{"compound": "bare α-Al₂O₃ (0001) substrate", "system": "Cl atom (in Cl5Si2; bonded to Si; one of 2 alike) of reacted Si2Cl6 (split into Cl5Si2 (on Al and O) and Cl (on Al)), at a coverage of 0.73/nm²", "method": "PBEsol ΔSCF on r²SCAN+rVV10 geometries", "remark": "not checked against measurements; other products may be lower", "Cl 2p3/2 core-level shift (CLS) from the line of Cl bound to Si in gas-phase Si₂Cl₆ [eV]": -1.94}